pyrite-type RhSe2, r2SCAN-relaxed structure / LAK / ρ₀λ product (constant mean free path approximation): 11.9 ×10⁻¹⁶ Ω m²
reaction 33/2 Mo(s) + MoHCp(CO)3(g) → 8 Mo2C(s) + 3/2 MoO2(s) + 3 H2(g) / rev-vdW-DF2 (remark: this method missed its lab check, putting depositions too far uphill) / reaction energy from total electronic energies: -9.75 eV / Gibbs reaction energy at 200 °C, all gases at 1 bar each: -10.88 eV / Gibbs reaction energy at 300 °C, all gases at 1 bar each: -10.96 eV / Gibbs reaction energy at 400 °C, all gases at 1 bar each: -11.05 eV
Ti(OiPr)4 adsorbed on a free monolayer of h-BN, coverage 0.74 per nm², intact / r²SCAN+rVV10 / shortest adsorbate-surface Ti(ads)···N(surf) contact (non-bonded): 3.67 Å / maximum change in Ti–O bond length upon adsorption: -0.011 Å
amorphous InGaZnO4 with 6.9 OH per nm², etch step *Ga + *OH + HF(g) → *Ga-F + H2O(g) (HF turning OH into H2O, with its F going to Ga), 1.16 nm² cell / transition-state theory on r²SCAN+rVV10 (remark: not checked against measurements; one patch of a glass that a learned potential made; the barrier may be largely the molecule's release from another site; the products lie above the transition state; the surface is metastable, as it has a lower form) / log10 of the surface reaction rate constant in s⁻¹ at 25 °C, from the adsorbed state: 8.4 / log10 of the surface reaction rate constant in s⁻¹ at 250 °C, from the adsorbed state: 9.9 / log10 of the surface reaction rate constant in s⁻¹ at 600 °C, from the adsorbed state: 10.7
In-Ga-O in the amorphous phase (In:Ga at. ratio 1:1), In atom (neighbours O at 2.15, 2.16, 2.19, 2.22 and 2.25 Å; nearest metal Ga at 3.20 Å; 4.97 Å from the defect) at an O vacancy (charge +1; the missing O was bonded to 2 In and 1 Ga; nearest metals In at 1.9 Å, In at 2.0 Å, Ga at 2.3 Å, Ga at 3.6 Å and Ga at 3.6 Å) / DFT-r2SCAN (remark: a learned potential made the glass; this form is never the stable one in HSE06) / s-orbital spin population in the atom's PAW sphere: 0.003 electrons / p contribution to the atom's net spin in its projector augmented-wave (PAW) sphere: 0.001 electrons / nd↑ − nd↓ in the atom's PAW sphere: 0.000 electrons
rock salt AlN with Sc on 25% of the cation sites, stress-free, one quasi-random Al36Sc12N48 cell / DFT-r2SCAN (remark: the same calculation in r2SCAN+rVV10 missed its lab check) / energy difference from the wurtzite phase, E − E_wurtzite: 168.0 meV per formula unit
reaction O2* → 2 O* on Ru(0001) precovered with 2.0 tmm per nm², 1.02 nm² cell, tmm: trimethylenemethane / rev-vdW-DF2 (remark: this method missed its lab check on clean surfaces' barriers; no saddle, as the path falls straight to the products; the top lies below the separated reactants or products) / energy of the highest point on the proposed reaction path with respect to the isolated adsorbed products: 3.48 eV
gaseous Sn(SiCl3)Cl3, name: trichloro(trichlorosilyl)tin / r²SCAN-D4//ωB97X-D3(BJ) (remark: not checked against measurements) / vertical IE: 10.08 eV / adiabatic ionization potential: 9.59 eV / VEA: 0.98 eV / EA_adiab: 2.48 eV / vertical photodetachment energy of the anion: 3.57 eV